Computed values

aqueous equilibrium [WO3(OH)]⁻ + C2H4O2 + H2O ⇌ [WO2(C2H3O2)(OH)2(H2O)]⁻, ligand, in any protonation state: acetate by r²SCAN-D4/SMD//B3LYP-D4 with no outer waters (remark: not checked against measurements, and ωB97M-V/SMD's mean absolute error on binding constants is 8.1 log units) -> log10 of the equilibrium constant at 25 °C 0.6
reaction of [TaO(OH)₄(H₂O)]⁻ with Cl⁻ and H⁺ in water to give [TaOCl(OH)₃(H₂O)]⁻ and H₂O by r²SCAN-D4/SMD//B3LYP-D4 with 12 explicit outer waters (remark: not checked against measurements, and ωB97M-V/SMD's mean absolute error on binding constants is 1.8 log units) -> log10 of the equilibrium constant at 25 °C 2.9
aqueous equilibrium [TiO(H2O)5]²⁺ + HSO4⁻ + H⁺ ⇌ [Ti(SO4)(H2O)5]²⁺ + H2O, ligand, in any protonation state: sulfate by DLPNO-CCSD(T)/CBS//B3LYP-D4 plus ωB97M-V/SMD solvation with no outer waters and a literature proton hydration energy (remark: not checked against measurements, and ωB97M-V/SMD's mean absolute error on binding constants is 8.1 log units) -> log10 of the equilibrium constant at 25 °C -18.1
reaction [TaO(OH)₃(H₂O)₂] + C₂H₄O₂ ⇌ [Ta(C₂H₃O₂)(OH)₄(H₂O)] + H₂O in aqueous solution, ligand, in any protonation state: acetate by r²SCAN-D4/SMD//B3LYP-D4 with 12 explicit outer waters (remark: not checked against measurements, and ωB97M-V/SMD's mean absolute error on binding constants is 1.8 log units) -> log10 of the equilibrium constant at 25 °C 2.5
the aqueous equilibrium [Si(OH)4] + C9H7NO ⇌ [Si(C9H6NO)(OH)3] + H2O, ligand, in any protonation state: 8-hydroxyquinolinate by ωB97M-V/SMD//B3LYP-D4 with no outer waters (remark: not checked against measurements, and ωB97M-V/SMD's mean absolute error on binding constants is 8.1 log units) -> log10 of the equilibrium constant at 25 °C -3.4, standard Gibbs energy of reaction at 25 °C 19.2 kJ/mol
the aqueous equilibrium [NbO(O2)(OH)2(H2O)2]⁻ + H2O2 ⇌ [NbO(O2)2(H2O)2]⁻ + 2 H2O, ligand, in any protonation state: peroxide by LC-ωPBE-D3(BJ)/SMD//B3LYP-D4 with no outer waters (remark: not checked against measurements, and ωB97M-V/SMD's mean absolute error on binding constants is 8.1 log units) -> log10 of the equilibrium constant at 25 °C 5.0
the aqueous equilibrium [TaO(OH)3(H2O)2] + CH2O2 ⇌ [Ta(CHO2)(OH)4(H2O)] + H2O, ligand, in any protonation state: formate by ωB97M-V/C-PCM//B3LYP-D4 with no outer waters (remark: not checked against measurements, and ωB97M-V/SMD's mean absolute error on binding constants is 8.1 log units) -> log10 of the equilibrium constant at 25 °C 7.1
the aqueous equilibrium [TeO(OH)5]⁻ + H2O2 ⇌ [TeO(HO2)(OH)4]⁻ + H2O, ligand, in any protonation state: peroxide by DLPNO-CCSD(T)/CBS//B3LYP-D4 plus ωB97M-V/SMD solvation with no outer waters (remark: not checked against measurements, and ωB97M-V/SMD's mean absolute error on binding constants is 8.1 log units) -> log10 of the equilibrium constant at 25 °C -0.5